monoclinic HfO$_{2}$, La–Zr complex (La$_\text{Hf}$–Zr$_\text{Hf}$), charge +1, spin 1, about C1 symmetry, nucleus: O with 1 Zr at 2.09 Å, 2 Hf at 2.11 to 2.25 Å and 1 O at 2.29 Å, 2.29 Å from the atom with the most spin
functional: DD-PBE0 on HSE06 geometries
a$_{iso}$(¹⁷O): -25.3 MHz
anisotropic ¹⁷O hyperfine coupling constant b (A∥ = a + 2b): -34.8 MHz
eQV_zz/h at the ¹⁷O nucleus: -7.16 MHz
integrated spin magnetization in the atom's Voronoi volume: 0.436 electrons

HfSiO$_{4}$ (I4$_{1}$/amd, tetragonal), B–F complex (B$_\text{Si}$–F$_\text{O}$), charge -1, spin 1/2, about Cs symmetry, nucleus: O with 1 B at 1.46 Å and 2 Hf at 2.09 to 2.21 Å, 1.46 Å from the atom with the most spin, mean of 2 alike
functional: DD-PBE0 on HSE06 geometries
remark: this charge is never the stable one
a$_{iso}$(¹⁷O): -28.8 MHz
anisotropic ¹⁷O hyperfine coupling constant b (A∥ = a + 2b): -5.52 MHz
eQV_zz/h at the ¹⁷O nucleus: -3.94 MHz
integrated spin magnetization in the atom's Voronoi volume: 0.042 electrons